First-principles data

## La2Pt4AgGa3 in P-4m2
PET-OMat-S (machine-learned potential) results
atomic volume: 20.1 Å³/atom

## Fe1 Si2 Zr2 in P4/mbm, tetragonal
PBEsol results
atomic volume: 15.6 Å³/atom

## Cu1 Lu3 O6 in P-1, triclinic
MACE-MPA-0+D3(BJ) (machine-learned potential) results
atomic volume: 12.1 Å³/atom

## Se1 Te1 V6 in Pm-3, cubic
HSE06 results
atomic volume: 13.5 Å³/atom